DFT results

compound  space group  case  theory  remark  result
ZrSi2  Cmcm  antisite disorder, long-range order parameter 0.76, where 1 is ordered and 0 random, atoms at rest, averaged over directions  r2SCAN + Kubo-Greenwood on PBEsol geometries  not checked against measurements; the lattice partly rebuilt itself on relaxing  residual resistivity 202 μΩ cm
structurally amorphous Ta48Ti12N40  -  melt-and-quench structure, atoms held fixed  PBEsol + Kubo-Greenwood  the same calculation in r2SCAN missed its lab check on glasses; one sample is partly crystalline; a learned potential made the glass  residual resistivity 218 μΩ cm
NiSi  Pnma  randomly placed Sn atoms on Si sites, 12.0 per 100 lattice sites, or 24% of the Si sites, atoms at rest, averaged over directions  LDA + Kubo-Greenwood on PBEsol geometries  -  residual resistivity 28.1 μΩ cm; residual resistivity per defect concentration 2.3 μΩ cm per % of sites
structurally amorphous Ru36Ta54C10  -  melt-and-quench structure, atoms held fixed  PBEsol + Kubo-Greenwood  the same calculation in r2SCAN missed its lab check on glasses; a learned potential made the glass  residual resistivity 147 μΩ cm
nickel monoaluminide (NiAl)  Pm-3m, #221  randomly distributed substitutional W on Al sites, 6.1 defects per 100 lattice sites, i.e. 12% of the Al sublattice, static lattice, directionally averaged  LDA + Kubo-Greenwood on PBEsol geometries  -  residual resistivity 86.8 μΩ cm; residual resistivity per defect concentration 14 μΩ cm per % of sites
cobalt aluminide (CoAl)  Pm-3m, #221  anti-site disordering, chemical long-range order 0.91 (1 ordered, 0 random), started with aligned moments, no lattice vibrations, averaged over all directions, both spin channels combined as parallel resistors  r2SCAN + Kubo-Greenwood on PBEsol geometries  not checked against measurements; spin mixing could raise it; from only two cells; a cell was relaxed with other moments than it ended with; this functional tends to overestimate metals' moments  residual resistivity 108 μΩ cm
structurally amorphous Ti60C15N25  -  melt-and-quench structure, atoms held fixed  PBEsol + Kubo-Greenwood  the same calculation in r2SCAN missed its lab check on glasses; some light atoms bonded to each other; not fully relaxed; a learned potential made the glass  residual resistivity 218 μΩ cm
W  Im-3m  randomly placed Mo atoms on W sites, 25.0 per 100 lattice sites, atoms at rest, averaged over directions  PBEsol + Kubo-Greenwood  the extrapolation to zero broadening is over 20% unsure; spin-orbit coupling, which is left out, would probably raise it  residual resistivity 1.2 μΩ cm; residual resistivity per defect concentration 0.048 μΩ cm per % of sites
tungsten carbide (WC)  P-6m2, #187  randomly distributed substitutional Cu on W sites, 2.9 defects per 100 lattice sites, i.e. 6% of the W sublattice, static lattice, directionally averaged  PBEsol + Kubo-Greenwood  -  residual resistivity 264 μΩ cm; residual resistivity per defect concentration 90 μΩ cm per % of sites
ruthenium metal (Ru)  P6_3/mmc, #194  randomly distributed substitutional I on Ru sites, c = 6.2/100 per lattice site, no phonons, direction-averaged  r2SCAN + Kubo-Greenwood on PBEsol geometries  -  residual resistivity 57.5 μΩ cm; residual resistivity per defect concentration 9.2 μΩ cm per % of sites
structurally amorphous Mo30Si45C25  -  melt-and-quench structure, atoms held fixed  PBEsol + Kubo-Greenwood  the same calculation in r2SCAN missed its lab check on glasses; the true value may be far higher, owing to localization; glasses richer in Si come out far too low; some light atoms bonded to each other; a learned potential made the glass  residual resistivity 288 μΩ cm
iridium (Ir)  Fm-3m, #225  randomly distributed substitutional In on Ir sites, c = 2.9/100 per lattice site, no phonons, direction-averaged  LDA + Kubo-Greenwood on PBEsol geometries  -  residual resistivity 11.9 μΩ cm; residual resistivity per defect concentration 4.1 μΩ cm per % of sites